With r2SCAN, we obtain for Ti_Ga at an (a+c)-type threading mixed dislocation in GaN (#186) (b = (1/3)⟨11-23⟩, u = [0001], gliding on (1-100), lowest-energy core of those found, linear defect density 1/(10.4 Å)) (remark: not checked against measurements) an ε(+1/-1) − E_VBM,bulk at the core of 1.81 eV.
With ωB97M-V//r2SCAN+rVV10, we obtain for the reaction Pb* + 2 F* + 2 SiI4(g) → Pb vacancy + PbI2(g) + 2 SiFI3(g) at a top Pb atom (originally bonded to 7 F) on β-PbF2(111) surface (1.35 nm² supercell) (remark: r2SCAN+rVV10 missed its lab check on which materials etch; may include a rearrangement of the surface; the vacancy's form may be peculiar to r2SCAN+rVV10) an overall reaction energy per atom removed of 0.39 eV.
With HSE06, we obtain for interstitial hydrogen near the interface between SiO2 and Ge(001) (amorphous SiO2 layer, 1.0 Å away from interface 2, bonded to 1 oxygen atom(s) when the charge is +1 and 1 when it is -1) (remark: one site in one model; the H stays a proton, with its electrons on the stack's own atoms; this method missed its lab check; includes rebonding) an ε_vert(0→+1) − E_V(Ge) of -0.23 eV, a Franck-Condon relaxation energy in charge state +1 after the vertical transition from 0 of 0.66 eV and a ΔQ (+1/0) of 7.0 amu^½ Å.
Calculations on an O atom (neighbours In at 2.06 Å (which has 6 O), In at 2.08 Å (4 O), In at 2.16 Å (5 O)) in amorphous mixed oxide of indium, gallium and zinc in the atomic proportions 2:1:2 (defect-free quenched configuration #7, spectral broadening 1 eV, measured ZnO peak used as the energy calibration standard) with LAK with a full core hole on r2SCAN geometries (remark: not checked against measurements; a learned potential made the glass) yield a maximum cross-section σ_max of the 1st of 3 O K-edge absorption peaks of 0.92 Mb, a maximum cross-section σ_max of O K-edge absorption peak 2 of 3 of 0.83 Mb and a peak absorption cross section σ_peak at the oxygen K edge (3rd peak out of 3) of 0.60 Mb.
Calculations on randomly placed Ru atoms on Ta sites in Ta2N (P-3m1) (12.1 per 100 lattice sites, or 18% of the Ta sites) with LDA on PBEsol geometries yield a g(E_F), electronic density of states per atom at the Fermi level of 0.44 states/(eV atom).
Calculations on interstitial Si near the interface of Si4O5N2 on Si(001) (located 0.3 Å inside the amorphous Si4O5N2 layer from interface 1, coordinated by 1 N + 3 Si at charge +2 and by 1 O + 2 Si at charge -2) with HISS (remark: one site in one model; one charge is only metastable; includes a wider rearrangement of the stack; the defect moves or rebonds away from this site; the same calculation in HSE06 missed its lab check) yield a Fermi energy relative to the Si VBM at which charge states 0 and -2 are equally stable of 2.50 eV.
Calculations on Th replacing Ir at the Σ5 [001](310) symmetrical tilt boundary of fcc Ir (one thorium atom for every 0.23 nm² of grain boundary, elongated normal to it at 0 K with transverse dimensions constrained, 44-site bicrystal of least width 3.9 Å, boundaries separated by 14 Å, strain based on the clean bicrystal's length, positive values tensile) with RPBE yield a σ_n at ε = 0% of -11.1 GPa, a σ_n at ε = 3% of 3.1 GPa, a σ_n at ε = 6% of 13.6 GPa, a σ_n at ε = 9% of 19.9 GPa, a σ_n at ε = 12% of 21.4 GPa and a σ_n at ε = 18% of 18.2 GPa.
With HSE06, we obtain for the Al_Hf-Ti_Hf associate in monoclinic HfO2 (charge 0, spin 1/2, about C1 symmetry, nucleus: O with 1 Ti at 1.89 Å and 2 Hf at 2.12 to 2.21 Å, 2.65 Å from the atom with the most spin) (remark: a lower, rearranged state exists) a ¹⁷O isotropic hyperfine coupling constant of -9.69 MHz, a ¹⁷O anisotropic HFCC A_aniso (A∥ = A_iso + 2A_aniso) of -7.44 MHz, a Voronoi atomic spin population ρ of 0.042 electrons, a s contribution to the site's PAW-sphere spin magnetisation of 0.001 electrons and a p-orbital spin population in the atom's PAW sphere of 0.038 electrons.
With r2SCAN+rVV10//rev-vdW-DF2, we obtain for the reaction PtF6* → PtF5* + F* on Si-terminated PtSi(011) (axes b < a < c) precovered with 2.5 H per nm² (1.58 nm² cell) (remark: the same calculation in rev-vdW-DF2 missed its lab check on clean surfaces' barriers; the clean surface's value is doubtful; further bonds break past the saddle) a change in transition-state energy from the clean surface, with both energies relative to the gas of -0.04 eV.
With HSE06, we obtain for Ta_i in Al7BN8 (#8) (alloy with ordered site occupancies) (remark: a lower state may be missing; spin-orbit coupling matters here, and is left out; less sure for a partly filled d or f shell; the host's gap may be too narrow; this method missed its lab check) an ε(0/-) − E_v of 3.02 eV and an E_c − ε(0/-) of 2.03 eV.
Calculations on a bilayer of H-WSTe (S-W-Te from the bottom) sliding from AbA BaB to AbA CbC stacking (bottom-up stacking notation, uppercase anions) with LDA (remark: not checked against measurements; rough, as the gap is nearly or fully closed; the LDA lacks long-range dispersion) yield an interlayer binding energy E_b (AbA BaB stacking) of 15.05 meV Å⁻².
Calculations on C on P's site next to C on P's site in zinc-blende InP (F-43m) (charge +1, spin 1/2, about Cs symmetry) with r2SCAN on HSE06 geometries (remark: this charge is never the stable one) yield a combined contribution of all carbon atoms to the net spin magnetisation of 0.00 electrons, a combined contribution of all indium atoms to the net spin magnetisation of 0.58 electrons and a combined contribution of all phosphorus atoms to the net spin magnetisation of 0.42 electrons.
Calculations on the gas-phase protonolysis Si(CH3)3(N(CH3)2) + CH3SH → Si(CH3)3(SCH3) + HN(CH3)2 with ωB97X-D3(BJ) yield an entropy of activation at 298 K and 1 bar (singlet pathway, from separated reactants) of -189.3 J/(mol K) and a zero-point vibrational energy contribution to the enthalpy of activation from separated reactants along the singlet path of 17.0 kJ mol⁻¹.
With harmonic transition-state theory on RPBE//rev-vdW-DF2, we obtain for the reaction Ru(cymene)(chd)* → Ru(chd)* + cymene* on Ru(10-11) (chd: 1,3-cyclohexadiene, cymene: p-cymene) (remark: the program warned about an electronic state; the path may rise further; only an estimate, as no saddle converged; the reactant is unbound in this method, so this means little) a log10(k_1/s⁻¹), forward step, T = 200 °C of 2.0, a log10(k_1/s⁻¹), forward step, T = 300 °C of 3.9 and a log10(k_1/s⁻¹), forward step, T = 400 °C of 5.2.
With LDA, we obtain for a BaTiO3–BaZrO3 perovskite superlattice with (110) orientation (3 and 1 cation planes in turn, stress-free, space group Pmm2, pseudocubic axes a ≤ b, single domain at 0 K and fixed strain) (remark: the same calculation in r2SCAN+rVV10 missed its lab check; the cell is polar, so this may be a frozen ferroelectric's response) a directionally averaged static relative permittivity ε_r of 97.1, a static ε_r normal to the layers of 122, a static relative permittivity along the a axis of 132, an ε_b(0) of 132 and a c-axis static dielectric constant of 26.3.
Calculations on ferroelectric ZrO2 (space group Pca2_1) doped with aluminum at 12.5% of the cation sites in clusters of neighboring atoms and compensated by vacancies at 3.12% of the oxygen sites (free of stress, Zr28Al4O62 per cell, easiest unconstrained route found for 180° polarization switching in 32 formula units) with r2SCAN+rVV10 (remark: not checked against measurements) yield a barrier height for polarization switching of 28.9 meV per formula unit.
With ωB97M-V//r2SCAN+rVV10, we obtain for the reaction Cr(hfac)* + F* + Hhfac(g) → Cr(hfac)2* + HF(g) at a top Cr atom (originally bonded to 5 F) on CrF3(01-12) at its fivefold site (1.27 nm² cell) (remark: not checked against measurements; a state may be metastable) a reaction energy of ligand uptake of 0.21 eV.
Calculations on the gas-phase dissociation PdCl2(tmeda)⁻ → PdCl(tmeda) + Cl⁻ (tmeda: tetramethylethylenediamine) with ωB97M-V//ωB97X-D3(BJ) (remark: not checked against measurements) yield a 0 K dissociation energy of 1.13 eV.
Calculations on a shorted FeCAP made of (001)-oriented Pca21 ZrO2 and (111)-oriented, titanium-terminated TiN electrodes (8 cation planes thick, rock-salt TiN strained to fit the film, abrupt single-domain model, polarization counted from cubic fluorite, with 1/2 N added for each outermost cation at its top interface) with PBEsol with a finer k-mesh on r2SCAN+rVV10 geometries (remark: not checked against measurements) yield a ΔE (P_up state minus P_down state) of -0.25 J m-2.
With DD-PBE0 on HSE06 geometries, we obtain for the Al_Sn-In_Sn associate in rutile SnO2 (#136) (charge -1, spin 1/2, about Cs symmetry, nucleus: Sn with 6 O at 2.05 to 2.07 Å, 4.83 Å from the atom with the most spin) a Voronoi atomic spin population ρ of 0.000 electrons.
With rev-vdW-DF2, we obtain for an interstitial C atom beneath the ZrSi2(021) surface with Si termination (c < a < b axes, C loading 1.6 atoms/nm², preferred subsurface site, 2.58–5.16 Å deep) (remark: this method missed its lab check on pure metals) an absorption energy E_abs (C from gaseous CH4 minus 2 H2, negative values exothermic) of 3.48 eV and an energy difference ΔE with respect to C at the surface adsorption site of 2.05 eV.
With r2SCAN+rVV10, we obtain for the band of the C-C stretch of CH3 bonded to C (mixed with the skeletal bend at C bonded to three C and Hf; 2 modes per cell) at the reacting site after the step O-H* + Hf(MeCp)2Me(OMe) → O-Hf(MeCp)2Me* + MeOH on low-cristobalite SiO2(101) (single-silanol coverage: 4.9 nm⁻²) (1.6 nm² surface cell) (remark: the product may have lower forms) an average length of the bonds undergoing the stretching vibration of 1.496 angstrom, a longitudinal interatomic force constant (Cartesian IFC) of the bond of 21.7 eV/Å² and a share of the assigned vibration in the band of 41 %.
With HSE06-D3(BJ)//r2SCAN+rVV10, we obtain for the etch step (*Ge)SiH(OH)2 + HF(g) + H2O(g) → *GeH + H2O(g) + SiHF(OH)2(g) (HF breaking the last Si-Ge back bond, with H2O as the proton's relay) on H-Ge(111) surface with each top Ge atom singly terminated (cell area 1.25 nm²) (remark: not checked against measurements) an E(slab with both reactants co-adsorbed) − E(slab) − ΣE(isolated molecules) of -1.07 eV, a net energy change from isolated reactants to isolated products of -0.99 eV, an E(adsorbed products) − E(separated reactants) of -1.69 eV and an energy required to desorb both gaseous products of 0.70 eV.
Calculations on Ti diffusion along the Σ3 (111)[1-10] symmetric tilt grain boundary in fcc Cu with RPBE (remark: the same calculation in r2SCAN missed its lab check) yield a diffusion barrier of the Ti_CuV_Cu pair along [1-10] of 0.62 eV and a diffusion barrier of the Ti_CuV_Cu pair along [11-2] of 0.62 eV.
With DD-RSH-CAM, we obtain for Mn_i in Al2SbAs (#115) (alloy with ordered site occupancies) (remark: a lower state may be missing; spin-orbit coupling matters here, and is left out; may be too deep; less sure for a partly filled d or f shell; a less sure level; this method missed its lab check) an ε(2+/+) − E_v of 0.93 eV and an E_c − ε(2+/+) of 0.49 eV.
Calculations on gaseous GaCl3(AsH3) (name: (arsine)trichlorogallium) with binary-encounter-Bethe (BEB) theory on G0W0 levels//ωB97X-D3(BJ) (remark: not checked against measurements) yield an energy of the electron-impact ionisation cross-section maximum of 68 eV.
With HSE06 on r2SCAN+rVV10 geometries, we obtain for polar orthorhombic (Pca21) ZrO2 with La on 6.25% of the cation sites and compensating vacancies on 1.56% of the O sites (clamped to the polar phase's (001) plane at -3% biaxial strain, in its own lowest orientation, one quasi-random Zr30La2O63 cell) (remark: not checked against measurements) a calculated band gap E_g (counting any defect levels) of 5.0 eV.
Calculations on an O vacancy with added H near the interface of amorphous La2O3 on amorphous SiO2 (0.5 Å into the amorphous La2O3 from interface 1) with HISS (remark: one site in one model; the passivant doesn't stay bonded at the defect; a nearby site is lower; a lower state of another sort isn't counted; includes a wider rearrangement of the stack; an unsure charge correction; the same calculation in HSE06 missed its lab check) yield a defect level (+3/+1) above E_V of a-La2O3 of 2.15 eV.
With r2SCAN + one-dimensional multiphonon theory with HSE06 coupling, we obtain for the Ca_Ga-V_Ga associate in monoclinic Ga2O3 (4-fold O-coordinated Ga site (mean distance 1.84 Å) and 6-fold O-coordinated Ga site (mean distance 2.00 Å), total magnetic moment 1 μB for q = +1 and 2 μB for q = 0) (remark: the same atoms are lower as another defect; the spin is unsure; may be a broken-symmetry spin state; the carrier changes its orbital on the way; the host also self-traps holes; from an extrapolated curve; such values missed their lab check badly, and real capture can be far faster) a hole capture cross-section σ_p at room temperature via direct multiphonon emission, defect charge q = 0 before capture of 2.7e-17 cm².
With PBEsol, we obtain for the band of the Ta-O stretch of OH bonded to Ta (the lower in wavenumber of 2 such; one mode per cell) on amorphous Ta2O5 with 4.7 OH per nm² (1.3 nm² cell) (remark: one small patch, and a learned potential made the glass) an average length of the bonds undergoing the stretching vibration of 1.995 angstrom.
With PBEsol, we obtain for a fluorine adatom on tungsten (100) (remark: not checked against measurements) an atomic adsorption energy with respect to the isolated atom (negative means binding) of -5.806 eV.
With r2SCAN-D4//ωB97X-D3(BJ), we obtain for the reactant complex of the gas-phase ligand exchange MoCp2Cl2 + AlCl3 → MoCpCl3 + AlCpCl2 (singlet spin state) (remark: not checked against measurements; spin-contaminated) a ΔH(298 K) relative to separated reactants of -148.2 kJ mol⁻¹.